Simulation summary

Sn3Pd2Mg8 (Cmmm) was studied in r²SCAN, where its enthalpy of formation equals -0.28 eV/atom.
AlCrZrC (P-6m2) was studied in GGA-PBEsol, where its enthalpy of formation equals -0.34 eV/atom.
Within r2SCAN+rVV10, Bi2Sb2STe5 (P2/m) (remark: doubtful: it includes the strain energy of another functional's geometry) is found to have an enthalpy of formation of -0.22 eV/atom.
Within r2SCAN-L, ScHfP2 (R-3m) (remark: doubtful: it includes the strain energy of another functional's geometry) is found to have an enthalpy of formation of -1.51 eV/atom.
Within MACE-MPA-0 (machine-learned potential), SnInO3 (P-31m) is found to have an enthalpy of formation of -1.52 eV/atom.
ScCsS2 (P63/mmc) was studied in SOGGA (remark: doubtful: it includes the strain energy of another functional's geometry), where its enthalpy of formation equals -1.71 eV/atom.
Within r2SCAN+D3(BJ)-ATM, Pt3V2S3Se7 (Cm) (remark: doubtful: it includes the strain energy of another functional's geometry) is found to have an enthalpy of formation of -0.61 eV/atom.
Hg2CdSe3 (Cc) was studied in optPBE-vdW, where its enthalpy of formation equals -0.28 eV/atom.
Experiment gives SiO2 (C2/c) a formation enthalpy of -3.136 eV/atom (coesite, 298 K, assessed for consistency with phase equilibria). coesite (SiO2) was studied in GGA-PBEsol, where its enthalpy of formation equals -2.86 eV/atom.
A sheet of Sb6STe8 (Cm) (1 layer) was studied in rVV10, where its enthalpy of formation equals -0.05 eV/atom.
Within SOGGA, Ba6IrO2 (C2/m) (remark: doubtful: it includes the strain energy of another functional's geometry) is found to have an enthalpy of formation of -1.12 eV/atom.
Within GGA-PBEsol, CuScCaSrO6 (F-43m) is found to have an enthalpy of formation of -2.13 eV/atom.